First-principles data

C18H12N2O4 (C2/c) was studied in r²SCAN+rVV10, where its electrons per atom (filled shells, N 2p) equals 1.8 and its band centre from the valence band top (filled shells, N 2p) equals -7.87 eV. Within r2SCAN, trigonal AuAsTeO<sub>6</sub> (P-31c, no. 163) is found to have an electrons per atom (filled shells, Au 5d) of 9.8, a band centre from the Fermi level (filled shells, Au 5d) of -1.21 eV, an electrons per atom (filled shells, As 4s) of 0.7, a band centre from the Fermi level (filled shells, As 4s) of -11.66 eV, an electrons per atom (filled shells, As 4p) of 1.2 and a band centre from the Fermi level (filled shells, As 4p) of -7.45 eV. Within r2SCAN, monoclinic ordered Hg<sub>0.2</sub>Cd<sub>0.8</sub>O (C2/m, no. 12) is found to have an electrons per atom (filled shells, Hg 5d) of 9.9, a band centre from the Fermi level (filled shells, Hg 5d) of -5.34 eV, an electrons per atom (filled shells, Cd 4d) of 9.9, a band centre from the Fermi level (filled shells, Cd 4d) of -6.88 eV, an electrons per atom (filled shells, O 2p) of 5.3 and a band centre from the Fermi level (filled shells, O 2p) of -2.28 eV. Within r²SCAN+U, monoclinic AgCu<sub>3</sub>F<sub>6</sub> (C2/m, no. 12) is found to have an electrons per atom (filled shells, Ag 4d) of 9.9, a band centre from the valence band top (filled shells, Ag 4d) of -2.33 eV, an electrons per atom (filled shells, Cu 3d) of 9.4, a band centre from the valence band top (filled shells, Cu 3d) of -3.56 eV, an electrons per atom (filled shells, F 2p) of 5.7 and a band centre from the valence band top (filled shells, F 2p) of -5.51 eV. Within r2SCAN, monoclinic LiPa<sub>2</sub>PuS<sub>4</sub> (P2/m, no. 10) is found to have an electrons per atom (filled shells, Pa 6d) of 2.8, an electrons per atom (filled shells, Pa 5f) of 1.7, a band centre from the Fermi level (filled shells, Pa 5f) of -1.23 eV, an electrons per atom (filled shells, Pu 6d) of 2.2, an electrons per atom (filled shells, Pu 5f) of 5.5 and a band centre from the Fermi level (filled shells, Pu 5f) of -0.91 eV. SrNb(BO3)2 (P-1) was studied in r2SCAN, where its electrons per atom (filled shells, Nb 4d) equals 2.8, its band centre from the valence band top (filled shells, Nb 4d) equals -5.25 eV, its electrons per atom (filled shells, B 2p) equals 1.0, its band centre from the valence band top (filled shells, B 2p) equals -7.72 eV, its electrons per atom (filled shells, O 2p) equals 5.0 and its band centre from the valence band top (filled shells, O 2p) equals -6.05 eV. Within r²SCAN+U, MnIn2O5 (Pnma) is found to have an electrons per atom (filled shells, O 2p) of 4.9 and a band centre from the valence band top (filled shells, O 2p) of -2.69 eV. Within r²SCAN+rVV10, monoclinic CsAcSiSe<sub>4</sub> (P2<sub>1</sub>/m, no. 11) is found to have an electrons per atom (filled shells, Se 4p) of 4.6 and a band centre from the valence band top (filled shells, Se 4p) of -1.71 eV. Within r2SCAN, tetragonal WPt<sub>6</sub>Ag (P4/mmm, no. 123) is found to have an electrons per atom (filled shells, W 5d) of 4.7, a band centre from the Fermi level (filled shells, W 5d) of -4.10 eV, an electrons per atom (filled shells, Pt 5d) of 8.9, a band centre from the Fermi level (filled shells, Pt 5d) of -3.61 eV, an electrons per atom (filled shells, Ag 4d) of 9.8 and a band centre from the Fermi level (filled shells, Ag 4d) of -4.31 eV. monoclinic C<sub>8</sub>H<sub>12</sub>O<sub>2</sub>S (P2<sub>1</sub>, no. 4) was studied in r²SCAN+rVV10, where its electrons per atom (filled shells, S 3p) equals 1.6 and its band centre from the valence band top (filled shells, S 3p) equals -6.17 eV. Within r2SCAN, Ca3Pd7Ge4 (C2/m) is found to have an electrons per atom (filled shells, Pd 4d) of 9.4, a band centre from the Fermi level (filled shells, Pd 4d) of -3.34 eV, an electrons per atom (filled shells, Ge 4s) of 1.5, a band centre from the Fermi level (filled shells, Ge 4s) of -9.00 eV, an electrons per atom (filled shells, Ge 4p) of 3.1 and a band centre from the Fermi level (filled shells, Ge 4p) of -3.32 eV. Within r2SCAN, orthorhombic CoRh<sub>6</sub>Ga<sub>5</sub> (Immm, no. 71) is found to have an electrons per atom (filled shells, Ga 4p) of 2.1 and a band centre from the Fermi level (filled shells, Ga 4p) of -4.62 eV.